First-principles data

[r²SCAN] Ba2PaO4 [Pbam]: magnetization M = 0.14 Bohr magnetons per atom
[HSE] SrIn(BF4)F2 [P1, no. 1]: calculated direct gap Eg^dir = 4.48 eV, calculated band gap including spin-orbit coupling = 4.42 eV